Calculated properties

Q: What does r²SCAN give for Mo_In in bixbyite In₂O₃ (space group Ia3̄, cubic) (In site with C2 point symmetry, q = +2, N_unpaired = 1)?
A: The on-site force constant of Mo (softest direction) is 28.1 eV/Å², the on-site force constant of Mo (intermediate direction) is 31.2 eV/Å² and the on-site force constant of Mo (stiffest direction) is 33.8 eV/Å².